Simulation summary

CoPtGa8 in Cmmm, on the lattice of CoPtSn8
functional: r²SCAN
average nearest-neighbor distance: 2.576 Å
mean distance d$_{avg}$ of the 2 nearest atoms from the Ga site: 2.643 Å

Ir$_{2}$Mg$_{2}$ScTiZn$_{2}$ in P$\bar{4}$m2, on the lattice of Mg2TiVIr2Zn2
functional: r²SCAN
average nearest-neighbor distance: 2.644 Å
mean distance d$_{avg}$ of the 8 nearest atoms from the Sc site: 2.719 Å

ordered Ge$_{0.75}$Sn$_{0.25}$Se$_{0.5}$Te$_{0.5}$ in P4mm, +1.6% uniaxial strain along [110], other dimensions held
functional: HSE06
average nearest-neighbor distance: 2.712 Å
distance from tin to the closest atom in its first coordination shell: 2.965 Å
maximum distance from Sn to its first-shell neighbors: 3.149 Å

TiMnSb in P4/nmm, +3.38% shear strain between [001] and [100]
functional: r²SCAN
average nearest-neighbor distance: 2.555 Å
distance from antimony to the closest atom in its first coordination shell: 2.625 Å
maximum distance from Sb to its first-shell neighbors: 3.111 Å